Calculated properties

We ran r²SCAN on AgBiO3 (space group C2/m) and found that its plasma energy is 0.58 eV, its root mean square (RMS) electron velocity on the Fermi surface is 1.60 ×10⁵ m/s, its interconnect figure of merit ρλ is 301 ×10⁻¹⁶ Ω m², its plasma frequency along the direction where it is lowest is 0.52 eV, its largest intraband plasma frequency is 0.67 eV and its product of bulk resistivity and mean free path (ρ_0λ) along the optimal axis is 172 ×10⁻¹⁶ Ω m². When ordered CsSb₀.₅As₀.₅ (space group Imm2) is calculated with r²SCAN+rVV10, the energy separation ΔE to the next valence band is 1.83 eV. When Ca₈Pt₂Ga (space group C2/m) is calculated with r²SCAN, the width of the hyperbolic region is 0.00 eV and the avg. Im ε_inter for λ from 800 to 2500 nm is 32. We ran r²SCAN on LaMg2Sn2 (space group I4/mmm) and found that its color coordinate L* is 76, its a* (CIELAB colour) is 2, its CIELAB b* is -1 and its chroma C* is 2. We ran r²SCAN on LaPt2ZnGa (space group I-4m2) and found that its R(450 nm) is 43 %, its R(550 nm) is 40 %, its R(633 nm) is 64 % and its R(650 nm) is 66 %. When Sr₆Ge₂NF (space group Fm-3m) is calculated with HSE, the calculated direct gap E_g^dir is 0.37 eV, the calculated band gap in the presence of spin-orbit coupling is 0.32 eV and the calculated direct band gap with SOC is 0.32 eV. When AlTi₂Te₄ (space group C2/m) is calculated with r²SCAN + SOC, the orbital magnetic moment of titanium with spins along the b axis is -0.010 μB and the orbital contribution to the Ti magnetic moment with spins oriented along [0.07 0 1] is -0.006 μB. When La₂CrPt₃As₄ (space group P-4m2) is calculated with r²SCAN, the plasma energy is 2.74 eV, the root mean square (RMS) electron velocity on the Fermi surface is 4.13 ×10⁵ m/s, the interconnect figure of merit ρλ is 29.4 ×10⁻¹⁶ Ω m², the plasma frequency along the direction where it is lowest is 1.34 eV, the largest intraband plasma frequency is 3.22 eV and the product of bulk resistivity and mean free path (ρ_0λ) along the optimal axis is 21.5 ×10⁻¹⁶ Ω m². We ran r²SCAN+rVV10 on CrAsSe₃ (space group Pnma) and found that its shear elastic modulus is 22.2 GPa, its elastic modulus is 54.8 GPa, its Poisson's ratio is 0.23, its ρ is 5.37 g/cc, its bulk modulus (K) is 30.3 GPa and its A_U is 1.4. We ran r²SCAN on ThCd₂ (space group P6/mmm) and found that its EFG V_zz (Th) is 23.9 ×10²¹ V/m², its (V_xx − V_yy)/V_zz at the Th site is 0.00, its Th quadrupolar coupling constant C_Q (absolute value) is 1801 MHz, its position of the highest-frequency peak in the thorium NQR spectrum is 540 MHz, its EFG V_zz (Cd) is 5.63 ×10²¹ V/m² and its (V_xx − V_yy)/V_zz at the Cd site is 0.00. We ran r²SCAN+rVV10 on In4Sn2Bi5 (space group C2/m) and found that its partial DOS of In 5s states at E_F per eV and In atom is 0.11, its partial DOS of In 5p states at E_F per eV and In atom is 0.22, its partial DOS of Sn 5s states at E_F per eV and Sn atom is 0.080, its partial DOS of Sn 5p states at E_F per eV and Sn atom is 0.28, its partial DOS of Bi 6s states at E_F per eV and Bi atom is 0.037 and its partial DOS of Bi 6p states at E_F per eV and Bi atom is 0.42. We ran r²SCAN on YAg₂GeSe₄ (space group Cm) and found that its R(450 nm) is 36 %, its R(550 nm) is 31 %, its R(633 nm) is 25 % and its R(650 nm) is 24 %. We ran r²SCAN+rVV10 on Rb₃SiPo₃ (space group C2/m) and found that its d_NN(Si–Si) is 2.42 angstrom, its first-neighbor distance r(Si–Po) is 2.63 angstrom and its first-neighbor distance r(Rb–Po) is 3.64 angstrom. We ran r²SCAN on SrFe₅P₃ (space group Cmcm) and found that its EFG V_zz (Sr) is 1.14 ×10²¹ V/m², its (V_xx − V_yy)/V_zz at the Sr site is 0.24, its Sr quadrupolar coupling constant C_Q (absolute value) is 8.44 MHz and its position of the highest-frequency peak in the strontium NQR spectrum is 1.40 MHz. When C13H13NOSe (space group P-1) is calculated with r²SCAN+rVV10, the cell volume per atom is 9.6 Å^3/atom. When Au2Sb3 (space group R-3m) is calculated with r²SCAN+rVV10, the unscreened free-electron (Drude) plasma energy is 7.23 eV, the smallest eigenvalue of the unscreened plasma frequency tensor is 6.49 eV, the lowest plasmon energy ħω_pl is 15.25 eV, the plasmonic quality factor −ε_1/ε_2 at 633 nm is 1.6, the percentage of solar radiation absorbed by an opaque slab is 15 % and the visible light transmittance of a 10 nm film is 14 %. We ran r²SCAN on CoRhIr₂ (space group Cm) and found that its plasma energy is 4.93 eV, its root mean square (RMS) electron velocity on the Fermi surface is 3.75 ×10⁵ m/s, its interconnect figure of merit ρλ is 8.45 ×10⁻¹⁶ Ω m², its plasma frequency along the direction where it is lowest is 3.25 eV, its largest intraband plasma frequency is 6.63 eV and its product of bulk resistivity and mean free path (ρ_0λ) along the optimal axis is 4.93 ×10⁻¹⁶ Ω m². When Na2LiScCl6 (space group R3) is calculated with r²SCAN, the average Bader volume per Na atom is 9.5 Å3, the average Bader volume per Li atom is 3.9 Å3, the average Bader volume per Sc atom is 9.7 Å3 and the average Bader volume per Cl atom is 32.7 Å3. We ran r²SCAN+rVV10 on LiHg₂I (space group Cmcm) and found that its plasma energy is 3.24 eV, its root mean square (RMS) electron velocity on the Fermi surface is 10.5 ×10⁵ m/s, its interconnect figure of merit ρλ is 51.5 ×10⁻¹⁶ Ω m², its plasma frequency along the direction where it is lowest is 0.16 eV, its largest intraband plasma frequency is 4.38 eV and its product of bulk resistivity and mean free path (ρ_0λ) along the optimal axis is 29.2 ×10⁻¹⁶ Ω m². We ran r²SCAN shifted to the HSE06 gap on Ag₂MnGeS₄ (space group I-4) and found that its refractive index at 589 nm (E ⊥ c) is 2.70 and its index of refraction for c-polarized light (589 nm) is 2.68. We ran r²SCAN on BaLa₂Zn₃ (space group P4/mmm) and found that its unscreened free-electron (Drude) plasma energy is 3.82 eV, its smallest eigenvalue of the unscreened plasma frequency tensor is 3.55 eV, its lowest plasmon energy ħω_pl is 9.48 eV, its plasmonic quality factor −ε_1/ε_2 at 633 nm is 0.31, its percentage of solar radiation absorbed by an opaque slab is 37 % and its visible light transmittance of a 10 nm film is 25 %. We ran r²SCAN + SOC on Sc₃Co₈Cu (space group R3m) and found that its anisotropy constant K is 0.73 MJ/m³, its magnetic anisotropy ΔE is 0.090 meV per magnetic atom, its magnetic anisotropy field H_K is 2.4 T, its magnetic hardness parameter κ is 1.23, its upper limit of the energy product is 121 kJ/m³ and its spin contribution to the magnetization is 0.78 T. When Na₃MnRh₂Se₆ (space group C2/m) is calculated with r²SCAN, the calculated E_g is 0.00 eV. We ran r²SCAN+rVV10 on ordered AgIn₀.₅Ga₀.₅Se₂ (space group I-4) and found that its conduction-band effective mass is 0.09 m_0.